First-principles data

We ran r²SCAN on Sr4In2N (I41/amd) (r²SCAN geometry) and found that its ballistic-limit conductance per cross-sectional area, current crossing the (001) plane is 0.0482 ×10¹⁵ S/m², its ballistic-limit conductance per cross-sectional area, current crossing the (100) plane is 0.213 ×10¹⁵ S/m², its ballistic-limit conductance per cross-sectional area, current crossing the (110) plane is 0.222 ×10¹⁵ S/m², its ballistic-limit conductance per cross-sectional area, current crossing the (101) plane is 0.211 ×10¹⁵ S/m² and its ballistic-limit conductance per cross-sectional area, current crossing the (111) plane is 0.221 ×10¹⁵ S/m².